Calculated properties

La2AlGa (Cmcm) / LDA (remark: doubtful: it includes the strain energy of another functional's geometry) / ΔE_mix vs. Cmcm LaAl and Cmcm LaGa: -29.85 meV per atom